Crystal, Symmetry, Case, Functional, Remark, Highest zone-center phonon [cm⁻¹]
Hf2SSeTe2, Pm, -, rVV10, without LO-TO splitting, 262
MoTa2W3, P-3m1, -, PET-OMat-S (machine-learned potential), without LO-TO splitting, 224
CdSnAs2, P-4m2, +2.4% biaxial strain in the (001) plane, r2SCAN meta-GGA, without LO-TO splitting, 214
Zr8Pd, I4/mmm, -, r2SCAN meta-GGA, without LO-TO splitting, 188
Ca6SnO8, Fm-3m, at 1.5 GPa, DFT (PBEsol), without LO-TO splitting, 526
BeCd3Se4, I-42m, -, r2SCAN meta-GGA, without LO-TO splitting, 442
ScY2N3, Immm, -, DFT (PBEsol), without LO-TO splitting, 530
IrPt2Sn, P4/mmm, -, PET-OMat-S (machine-learned potential), without LO-TO splitting, 175
ZrPd2O6, P-31m, -, r2SCAN meta-GGA, without LO-TO splitting, 728
L12 Pt3Pb, Pm-3m, -, PET-OMat-S (machine-learned potential), without LO-TO splitting, 145
HfTiP, P-62m, -, DFT (PBEsol), without LO-TO splitting, 454
TiRhPdCu, Pmmm, -, DFT (PBEsol), without LO-TO splitting, 243